* hydroxylated α-Al2O3(0001), with 15.3 bridging OH per nm², band of the Mo-F stretch of F bonded to Mo (mixed with the bend of OH bonded to two Al; the lower in wavenumber of 2 such; one mode per cell) at the reacting site after the step O-H* + MoF6 → O-MoF5* + HF, 1.4 nm² cell: r²SCAN+rVV10 (remark: the product may have lower forms) average interatomic distance in the bonds that stretch 1.891 Å, k∥ (Cartesian, interatomic, along the bond) 18.0 eV/Å²
* hydroxylated α-cristobalite SiO₂(101) (single silanols, 4.9 OH/nm²), band of the Si-O stretch of OH bonded to Hf and Si (mixed with the motion of the slab's own bonds; one mode per cell) at the reacting site after the step O-H* + HfCl4 → O-HfCl3* + HCl, lateral cell size 1.6 nm²: rev-vdW-DF2 (remark: the product may have lower forms) average interatomic distance in the bonds that stretch 1.688 Å
* (0001)-oriented β-Si₃N₄ with 6.0 NH₂ and 6.0 NH surface species per nm², band of the antisymmetric N-H stretch of weakly hydrogen-bonded NH2 bonded to Si (2 modes per cell) at the reacting site before the step N-H* + SiMe3Cl → N-SiMe2Cl* + CH4, lateral cell size 1.5 nm²: r²SCAN+rVV10 average interatomic distance in the bonds that stretch 1.011 Å, k∥ (Cartesian, interatomic, along the bond) 41.9 eV/Å², hydrogen-bonded H···N separation 2.24 Å
* AlN(101̄0) surface with each top-layer Al capped by one NH₂ and each top-layer N by one H, band of the Hf-Cl stretch of Cl bonded to Hf (one mode per cell) at the reacting site after the step N-H* + HfCl4 → N-HfCl3* + HCl, lateral cell size 0.9 nm²: HSE06-D3(BJ) (remark: the product may have lower forms) average interatomic distance in the bonds that stretch 2.352 Å
* Si(100)-(2×1) with 0.5 ML OH and 0.5 ML H (one of each on every dimer, OH all on one side of the row), band of the antisymmetric C-H stretch of CH3 bonded to Si (6 modes per cell) at the reacting site after the step O-H* + SiMe3(NMe2) → O-SiMe3* + HNMe2, lateral cell size 1.2 nm²: r²SCAN+rVV10 (remark: the product may have lower forms) average interatomic distance in the bonds that stretch 1.094 Å, k∥ (Cartesian, interatomic, along the bond) 30.1 eV/Å²
* bare Ru(0001), band of the symmetric Ru-N stretch of NH bonded to N and two Ru (mixed with the skeletal bend at NH bonded to N and two Ru; skeletal bend at Ru bonded to N and 9 Ru; one mode per cell) at the reacting site after the step N2H4 → NHNH2* + H* (N2H4 dissociates at a bond to H), 1.0 nm² cell: r²SCAN+rVV10 (remark: the product may have lower forms) average interatomic distance in the bonds that stretch 2.115 Å, k∥ (Cartesian, interatomic, along the bond) 6.2 eV/Å², portion of the band attributable to the stated motion 43 %
* clean Si0.25Ge0.75(001)-2×1, band of the Si-Ge stretch of GeH3 bonded to Si (mixed with the motion of the slab's own bonds; one mode per cell) at the reacting site after the step GeH4(g) → GeH3* + H* (at the two atoms of one dimer (bare Si and bare Si)), lateral cell size 2.5 nm²: GGA-PBEsol (remark: the product may have lower forms) average interatomic distance in the bonds that stretch 2.375 Å
* 2×1-reconstructed (001) face of Si₀.₅Ge₀.₅ otherwise covered with hydrogen, band of the Si-Si stretch of SiH3 bonded to Si (mixed with the motion of the slab's own bonds; 2 modes per cell) at the reacting site after the step Si2H6(g) → SiH3* + SiH3* (at the two atoms of one dimer (bare Si and bare Si)), lateral cell size 2.5 nm²: r²SCAN+rVV10 (remark: the product may have lower forms) average interatomic distance in the bonds that stretch 2.333 Å, k∥ (Cartesian, interatomic, along the bond) 9.2 eV/Å², portion of the band attributable to the stated motion 68 %
* Ge(100)-(2×1), with one OH and one H on each dimer, and every OH on the same side of the row, band of the Ge-O stretch of OH bonded to Ge (3 modes per cell) at the reacting site before the step O-H* + SiMe3(NMe2) → O-SiMe3* + HNMe2, 1.3 nm² cell: rev-vdW-DF2 average interatomic distance in the bonds that stretch 1.823 Å
* amorphous Ta2O5 with 4.7 OH per nm², band of the O-H stretch of OH bonded to Ta (3 modes per cell), 1.3 nm² cell: r²SCAN+rVV10 (remark: one small patch, and a learned potential made the glass) average interatomic distance in the bonds that stretch 0.961 Å, k∥ (Cartesian, interatomic, along the bond) 50.3 eV/Å²